Calculated properties

When the etch step H(g) → H (on its neighbour Si), with none of the surface's bonds parted (the first reaction of H• near the Si-Si back bond of (*Si)3SiCl) on Si(111), with one Cl on each top Si atom (1.15 nm² cell) is calculated with transition-state theory on HSE06-D3(BJ)//r²SCAN+rVV10 with a CCSD(T) cluster correction (remark: this method missed its lab check on barriers; another bond may react more easily; semilocal DFT tends to lower or remove radicals' barriers; the saddle may be that of another motion), the log10(rate/s⁻¹) per free site, from the gas at 1 Torr and 25 °C is 0.3, the log10(rate/s⁻¹) per free site, from the gas at 1 Torr and 250 °C is 2.4 and the log10(rate/s⁻¹) per free site, from the gas at 1 Torr and 600 °C is 3.5.